Computed values

Crystal & System & Functional & Remark & Result \\
\hline
pristine cobalt (0001) substrate & N atom (in C6H15NSi; bonded to 2 C and Si) of reacted SiH3(NiPr2) (split into C6H15NSi (on Co) and 2 × H (on Co)), adsorption density 1.19 nm⁻² & r2SCAN+rVV10 & other products may be lower & interatomic distance between bonded N and C atoms 1.48 Å; interatomic distance between bonded N and Si atoms 1.69 Å; height along the surface normal, measured from the adsorbate-free slab's topmost heavy atom 3.4 Å \\
exchange reaction WF$_{6}$(g) + AlI$_{3}$(g) → WF$_{5}$I(g) + AlFI$_{2}$(g) & - & PBE0-D3(BJ)//ωB97X-D3(BJ) (ωB97X-V for some structures) & not checked against measurements; the saddle lies below the separated products; part of the path wasn't followed, so the barrier may be higher & enthalpy of the singlet transition state relative to the separated reactants at 298 K 25.9 kJ mol⁻¹ \\